Simulation summary

Task: estimate the r²SCAN result for Sr2AlTiS5 [Cmc21].
Answer: effective electron mass in the a direction 7.7 m0

Q: What does r²SCAN+rVV10 give for C5H5NICl [P-1]?
A: The me* at 9° from [01−1] is 1.9 m0, the electron mass 7° off the a-axis is 6.2 m0 and the me* at 3° from [011] is 28 m0.

Task: estimate the r²SCAN+rVV10 result for RbK(OH)Br [P21/m].
Answer: electron mass 8° off the a-axis 0.40 m0, electron effective mass along the b axis 0.42 m0 and electron effective mass along a direction 8° from the reciprocal axis c* 0.43 m0

Q: What does r²SCAN+rVV10 give for Rb(O2)4F6 [P-1]?
A: The electron effective mass at 3° from the b axis is 2.0 m0, the electron effective mass at 19° from the c axis is 17 m0 and the electron effective mass at 18° from the normal to the bc plane is 46 m0.

Q: What does r²SCAN give for SmPuN2Br [P21/m]?
A: The electron effective mass along the b axis is 6.8 m0 and the electron effective mass me* along the c direction is 10 m0.

Q: What does r²SCAN give for CaB3O4(OH)3·H2O [P21]?
A: The electron effective mass along the b axis is 0.54 m0, the me* at 14° from [10−1] is 0.58 m0 and the me* at 8° from [101] is 0.63 m0.

Task: estimate the r²SCAN result for LaZnInS3 [Pnma].
Answer: electron effective mass along the b axis 0.37 m0, effective electron mass in the a direction 0.68 m0 and electron effective mass me* along the c direction 1.7 m0

Task: estimate the r²SCAN+rVV10 result for AgPbOBr [P4/nmm].
Answer: electron effective mass in the ab plane 0.28 m0 and electron effective mass me* along the c direction 0.32 m0

Task: estimate the r²SCAN+rVV10 result for C8H5BrCl3N3 [P21/m].
Answer: effective electron mass in the a direction 1.5 m0 and electron effective mass along the b axis 4.9 m0

Task: estimate the r²SCAN result for PrNdPm2N4 [P2/m].
Answer: me* at 2° from [10−1] 0.13 m0 and conduction-band effective mass normal to that direction 0.12 m0

Task: estimate the r²SCAN+rVV10 result for La3AsTe6 [Cmc21].
Answer: effective electron mass in the a direction 0.57 m0, electron effective mass along the b axis 0.72 m0 and electron effective mass me* along the c direction 1.4 m0

Q: What does r²SCAN give for tetragonal inverse spinel zinc germanate?
A: The electron effective mass in the ab plane is 0.27 m0 and the electron effective mass me* along the c direction is 0.28 m0.

Task: estimate the r²SCAN result for EuH2P2O7 [C2/c].
Answer: electron mass 8° off the a-axis 0.51 m0, electron effective mass along a direction 8° from the reciprocal axis c* 0.52 m0 and electron effective mass along the b axis 0.55 m0

Q: What does r²SCAN+rVV10 give for Ca5GeSb2 [Pnma]?
A: The electron effective mass along the b axis is 0.59 m0, the effective electron mass in the a direction is 0.82 m0 and the electron effective mass me* along the c direction is 1.3 m0.

Q: What does r²SCAN give for KLaO2 [P63/mmc]?
A: The electron effective mass in the ab plane is 1.2 m0 and the electron effective mass me* along the c direction is 0.79 m0.

Task: estimate the r²SCAN+U result for Li3MnSbO6 [C2].
Answer: electron mass 9° off the a-axis 3.6 m0, electron effective mass along a direction 9° from the reciprocal axis c* 13 m0 and electron effective mass along the b axis 16 m0